Compound	Symmetry	System	Functional	Workfunction [eV]	measured
Co$_3$Fe	-	(001) slab, ~8 Å thick ({111} of the parent cubic lattice)	PBEsol	5.2	-
NiAl2	Immm	(001) surface, 4.0 Å film	PBE	4.1	-
MoTi	Pm-3m	(110) surface, 11.1 Å film	WC	4.2	-
AsNiRh(100) surface	P4/nmm	3.6 Å thick film	PBE	4.8	-
C$_3$NbTaW(110) surface	I4mm	8.8 Å thick film	MS2	3.7	-
C$_2$SiZr(11$\bar{2}$0) surface	R3m	4.9 Å thick film	LDA	3.8	-
Bi$_3$Se$_4$	R$\bar{3}$m	2D sheet, 1-layer slab	LDA	4.8	-
TaOs2Al	Fm-3m	(110) surface, 8.7 Å film	PBE	4.7	-
Ni$_3$S$_2$	-	(10$\bar{1}$1) slab, roughly 8 Å in thickness, outermost Ni sites occupied by Cr	PBEsol	3.7	-
ordered Sc$_{0.8}$In$_{0.2}$N(100) surface	C2/m	18.4 Å thick film	PBE	3.0	-
rhombohedral Sb(0001) surface	R$\bar{3}$m	14.7 Å thick film	r2SCAN	4.2	Sb (R-3m): work function = 4.56 eV (approximate, photoelectric threshold)
FeMoPt$_2$(110) surface	P4/mmm	7.7 Å thick film	PBEsol	5.0	-
ordered Ta$_{0.25}$Nb$_{0.75}$Ru	-	(010) slab, film thickness ~12 Å, plane indexed on the ordered lattice, W replacing the outermost Nb atoms	r2SCAN	4.8	-
GeNiPt(100) surface	I$\bar{4}$m2	9.7 Å thick film	PBE	4.9	-
NbSe$_2$SnTe$_2$	P2/m	2D sheet, 2 ML	PBE+D3(BJ)	5.1	-
ordered Hf$_{0.5}$Ti$_{0.5}$GeSi(110) surface	F222	4.3 Å thick film	r2SCAN+rVV10	4.2	-